1. spinel CdIn2O4, substitutional Ga impurity at the In site (Ga_In), 25% Ga substitution: HSE lattice parameter a 9.046 Å, mean distance between the dopant and its 6 nearest neighbours 2.040 Å, volume change per atom -4.659 %
2. I6 Rb2 Sn1 (P21/c, monoclinic): GGA-PBEsol conduction-band effective mass 0.43 m0